Simulation summary

According to r²SCAN, monoclinic Ag3Pd2Ca2 (C2/m) has an imaginary part of the interband dielectric function at 3 eV of 7.1 and an imaginary part of the interband dielectric function at 5 eV of 4.5. At the r²SCAN level, cubic AlFeIr2 (Fm-3m) shows an imaginary part of the interband dielectric function at 3 eV of 20 and an imaginary part of the interband dielectric function at 5 eV of 8.4.